Relaxed structures from a DFT study of CO2 adsorbed on Si-terminated HfSi(210) (axes b < c < a)

They can include metastable forms and reference structures, such as a clean host or a free molecule. Learned potentials proposed many of the starting structures, and made any amorphous part.

A slab (CHf24O2Si24), relaxed in rev-vdW-DF2 with the first 20 atoms held:
51
Lattice="11.48 0 0 -4.7718 9.3161 0 0 0 20" pbc="T T F"
Si 0.788 1.233 6
Si 4.815 4.577 6
Si -1.598 5.891 6
Si 2.429 9.235 6
Hf 9.566 1.217 6.156
Hf 3.223 2.393 6.156
Hf 7.18 5.875 6.156
Hf 0.837 7.051 6.156
Hf 6.514 2.595 6.669
Hf 0.172 3.771 6.669
Hf 4.129 7.253 6.669
Hf -2.214 8.428 6.669
Si 4.923 0.411 6.825
Si 8.95 3.754 6.825
Si 2.537 5.069 6.825
Si 6.564 8.412 6.825
Si 2.329 3.303 8.543
Si 7.395 4.618 8.543
Si -0.057 7.961 8.543
Si 5.009 9.276 8.543
Hf 2.305 9.291 8.743
Hf 0.727 1.109 8.771
Hf 4.69 4.614 8.757
Hf -1.65 5.773 8.753
Hf 4.031 1.336 9.238
Hf 9.17 2.482 9.248
Hf 1.646 5.994 9.219
Hf 6.793 7.139 9.24
Si 0.074 3.763 9.341
Si 4.074 7.187 9.345
Si -2.317 8.422 9.346
Si 6.446 2.532 9.393
Hf 2.256 3.341 11.176
Hf 7.354 4.562 11.176
Si 2.53 7.905 11.209
Hf -0.156 8.003 11.173
Si -0.134 2.096 11.373
Si 4.963 3.319 11.374
Si -2.527 6.745 11.352
Hf 4.926 9.204 11.411
Hf 1.612 0.093 11.632
Hf -0.755 4.793 11.612
Hf 4.373 5.897 11.607
Hf 6.803 1.205 11.778
Si 9.089 2.728 11.97
Si 6.688 7.181 12.049
Si 3.987 1.2 12.055
Si 1.633 5.851 12.057
C 8.363 0.41 13.248
O 4.648 9.18 13.652
O 7.298 0.761 13.853

A slab (CHf24O2Si24), relaxed in rev-vdW-DF2 with the first 20 atoms held:
51
Lattice="11.48 0 0 -4.7718 9.3161 0 0 0 20" pbc="T T F"
Si 0.788 1.233 6
Si 4.815 4.577 6
Si -1.598 5.891 6
Si 2.429 9.235 6
Hf 9.566 1.217 6.156
Hf 3.223 2.393 6.156
Hf 7.18 5.875 6.156
Hf 0.837 7.051 6.156
Hf 6.514 2.595 6.669
Hf 0.172 3.771 6.669
Hf 4.129 7.253 6.669
Hf -2.214 8.428 6.669
Si 4.923 0.411 6.825
Si 8.95 3.754 6.825
Si 2.537 5.069 6.825
Si 6.564 8.412 6.825
Si 2.329 3.303 8.543
Si 7.395 4.618 8.543
Si -0.057 7.961 8.543
Si 5.009 9.276 8.543
Hf 0.746 1.111 8.753
Hf 4.675 4.613 8.755
Hf -1.65 5.771 8.753
Hf 2.296 9.265 8.759
Hf 4.032 1.339 9.222
Hf 1.654 6.005 9.227
Hf 6.783 7.139 9.248
Si 6.466 2.516 9.336
Hf 9.189 2.493 9.254
Si -2.318 8.421 9.342
Si 0.088 3.773 9.353
Si 4.076 7.189 9.387
Si 5.008 3.257 11.215
Hf 7.393 4.533 11.185
Hf -0.156 8.032 11.153
Hf 4.999 9.202 11.191
Si -0.139 2.092 11.344
Hf 2.259 3.42 11.374
Si -2.534 6.754 11.353
Si 2.589 7.994 11.364
Hf 1.602 0.094 11.621
Hf 6.757 1.241 11.621
Hf -0.818 4.748 11.613
Hf 4.331 5.848 11.8
Si 4.027 1.174 12.032
Si 1.45 5.999 11.979
Si 9.049 2.539 12.067
Si 6.673 7.218 12.056
C 3.264 4.424 13.252
O 2.508 3.521 13.665
O 4.081 5.206 13.848

A slab (CHf24O2Si24), relaxed in rev-vdW-DF2 with the first 20 atoms held:
51
Lattice="11.48 0 0 -4.7718 9.3161 0 0 0 20" pbc="T T F"
Si 0.788 1.233 6
Si 4.815 4.577 6
Si -1.598 5.891 6
Si 2.429 9.235 6
Hf 9.566 1.217 6.156
Hf 3.223 2.393 6.156
Hf 7.18 5.875 6.156
Hf 0.837 7.051 6.156
Hf 6.514 2.595 6.669
Hf 0.172 3.771 6.669
Hf 4.129 7.253 6.669
Hf -2.214 8.428 6.669
Si 4.923 0.411 6.825
Si 8.95 3.754 6.825
Si 2.537 5.069 6.825
Si 6.564 8.412 6.825
Si 2.329 3.303 8.543
Si 7.395 4.618 8.543
Si -0.057 7.961 8.543
Si 5.009 9.276 8.543
Hf 2.3 9.284 8.734
Hf 0.744 1.101 8.753
Hf 4.684 4.62 8.75
Hf -1.645 5.763 8.762
Hf 4.019 1.34 9.229
Hf 1.65 5.999 9.242
Hf 6.801 7.136 9.239
Hf 9.169 2.475 9.261
Si 0.071 3.762 9.345
Si 4.073 7.191 9.35
Si -2.308 8.413 9.347
Si 6.449 2.527 9.386
Hf 2.254 3.366 11.174
Hf 7.353 4.56 11.176
Hf -0.152 8.014 11.175
Si -0.109 2.11 11.296
Si 4.945 3.344 11.35
Si -2.521 6.742 11.35
Si 2.558 7.978 11.265
Hf 5.032 9.175 11.301
Hf 1.594 0.091 11.616
Hf -0.74 4.798 11.622
Hf 4.369 5.92 11.62
Hf 6.681 1.252 11.784
Si 3.958 1.214 12.047
Si 9.076 2.717 12.07
Si 1.634 5.879 12.06
Si 6.691 7.168 12.054
C 8.747 1.194 13.242
O 9.582 0.246 13.454
O 7.514 1.142 13.694

A slab (CHf24O2Si24), relaxed in rev-vdW-DF2 with the first 20 atoms held:
51
Lattice="11.48 0 0 -4.7718 9.3161 0 0 0 20" pbc="T T F"
Si 0.788 1.233 6
Si 4.815 4.577 6
Si -1.598 5.891 6
Si 2.429 9.235 6
Hf 9.566 1.217 6.156
Hf 3.223 2.393 6.156
Hf 7.18 5.875 6.156
Hf 0.837 7.051 6.156
Hf 6.514 2.595 6.669
Hf 0.172 3.771 6.669
Hf 4.129 7.253 6.669
Hf -2.214 8.428 6.669
Si 4.923 0.411 6.825
Si 8.95 3.754 6.825
Si 2.537 5.069 6.825
Si 6.564 8.412 6.825
Si 2.329 3.303 8.543
Si 7.395 4.618 8.543
Si -0.057 7.961 8.543
Si 5.009 9.276 8.543
Hf 2.315 9.305 8.716
Hf 0.739 1.117 8.755
Hf 4.692 4.596 8.774
Hf -1.648 5.778 8.75
Hf 4.037 1.359 9.246
Hf 9.174 2.486 9.249
Hf 1.634 5.979 9.184
Hf 6.809 7.133 9.236
Si 0.067 3.759 9.342
Si -2.315 8.436 9.334
Si 4.095 7.156 9.387
Si 6.475 2.53 9.466
Si 2.452 7.931 11.007
Hf 2.25 3.387 11.183
Hf 7.381 4.577 11.202
Hf -0.182 8.031 11.165
Hf 4.979 9.202 11.22
Si -2.514 6.76 11.332
Si -0.139 2.105 11.357
Si 4.969 3.402 11.436
Hf 1.618 0.124 11.614
Hf -0.804 4.77 11.603
Hf 4.298 6.08 11.912
Hf 6.817 1.112 11.951
Si 9.063 2.626 12.015
Si 1.538 5.914 12.006
Si 6.749 7.227 12.026
Si 4 1.263 12.073
C 3.793 8.567 13.108
O 3.944 7.361 13.609
O 2.808 9.315 13.584

A slab (CHf24O2Si24), relaxed in rev-vdW-DF2 with the first 20 atoms held:
51
Lattice="11.48 0 0 -4.7718 9.3161 0 0 0 20" pbc="T T F"
Si 0.788 1.233 6
Si 4.815 4.577 6
Si -1.598 5.891 6
Si 2.429 9.235 6
Hf 9.566 1.217 6.156
Hf 3.223 2.393 6.156
Hf 7.18 5.875 6.156
Hf 0.837 7.051 6.156
Hf 6.514 2.595 6.669
Hf 0.172 3.771 6.669
Hf 4.129 7.253 6.669
Hf -2.214 8.428 6.669
Si 4.923 0.411 6.825
Si 8.95 3.754 6.825
Si 2.537 5.069 6.825
Si 6.564 8.412 6.825
Si 2.329 3.303 8.543
Si 7.395 4.618 8.543
Si -0.057 7.961 8.543
Si 5.009 9.276 8.543
Hf 4.685 4.615 8.742
Hf -1.642 5.757 8.739
Hf 2.304 9.29 8.74
Hf 0.733 1.1 8.766
Hf 4.028 1.345 9.243
Hf 9.174 2.486 9.24
Hf 1.642 5.993 9.223
Si 0.075 3.747 9.338
Hf 6.795 7.134 9.259
Si -2.309 8.417 9.334
Si 6.444 2.536 9.35
Si 4.069 7.181 9.393
Hf 2.231 3.35 11.178
Hf 7.383 4.534 11.181
Hf -0.158 8.019 11.173
Si 2.482 7.983 11.238
Si -2.455 6.714 11.287
Si -0.145 2.055 11.363
Si 4.943 3.345 11.355
Hf 4.965 9.115 11.424
Hf 1.62 0.074 11.627
Hf 6.726 1.255 11.61
Hf -0.782 4.715 11.622
Hf 4.375 5.968 11.777
Si 9.035 2.56 12.028
Si 1.567 5.866 12.022
Si 6.853 7.127 12.036
Si 3.995 1.214 12.068
C 4.602 7.736 13.262
O 4.717 8.919 13.667
O 4.292 6.656 13.857
